An ordered monolayer of the phosphonic acid C4H11O3P (R-PO(OH)2 → RPO3H* + H*, R = butyl, H* on a surface anion) on unpassivated (110) face of rutile-structured TiO2 (Γ = 5.23 molecules nm⁻², 2/cell) was studied in rev-vdW-DF2 (remark: this kind of calculation missed its lab check; sensitive to the slab's thickness; such changes were mostly too negative; not every molecule is bonded to the surface; protons moved, so the layer isn't quite the equation's product), where its work function shift ΔΦ on coating (vacuum-level step, excluding band bending) equals -1.66 eV.
An O atom (bonded to 1 In and 2 Ga; 3.08 Å from the defect) at an O vacancy (charge +2; the missing O was bonded to 4 In; nearest metals In at 2.3 Å, In at 2.5 Å, In at 2.6 Å, In at 2.9 Å and In at 3.2 Å) in non-crystalline In–Ga–Zn oxide with [In]:[Ga]:[Zn] = 3:2:1 was studied in HSE06 on r2SCAN geometries (remark: such values missed their lab check; a learned potential made the glass), where its C_Q (e²qQ/h) of ¹⁷O equals 5.64 MHz.
Within DFT (r2SCAN), an O atom (bonded to 3 In and 1 Ga; 3.18 Å from the defect) at an O vacancy with one H 3.2 Å away (charge -1; as H on metal; the missing O was bonded to 2 In, 1 Ga and 1 Zn; the metals nearest to the vacant site are Ga at 1.5 Å, In at 1.9 Å, In at 2.1 Å, Ga at 3.7 Å and In at 3.8 Å) in non-crystalline In–Ga–Zn oxide with [In]:[Ga]:[Zn] = 4:1:1 (remark: not checked against measurements; a learned potential made the glass; it may ionize in a larger cell; metals trap two of the electrons, and in HSE06 such forms are almost never as stable as charge +1; includes a lasting rearrangement of the glass; without the cell's charged background, about 0.2 eV higher per unit of positive charge; with the core hole its sign may differ) is found to have an O 1s BE shift (initial state only) vs. mean O BE of the defect-free film of 0.60 eV and an initial-state O 1s core-level shift (CLS) from the same atom's binding energy in the pristine structure of 0.26 eV.
A Ga atom (with a share of the trapped electrons; neighbours O at 1.87, 1.89 and 1.91 Å; nearest metal In at 2.67 Å; 1.78 Å from the defect) at an O vacancy (charge 0; the missing O was bonded to 1 In and 2 Ga; nearest metals In at 1.7 Å, Ga at 1.8 Å, Ga at 2.8 Å, Ga at 3.1 Å and In at 3.3 Å) in a-InGaO (In:Ga = 1:2) was studied in DFT (r2SCAN) (remark: such values missed their lab check; a learned potential made the glass; includes a lasting rearrangement of the glass), where its NQCC C_Q for Ga-71 equals -16.3 MHz and its η_Q equals 0.82.